DFT results

| Compound | Symmetry | Method | Surface formation energy [J/m^2] |
|---|---|---|---|
| AgHg$_{2}$GaS$_{4}$(101) surface | I$\bar{4}$2m | r2SCAN meta-GGA | 0.3 |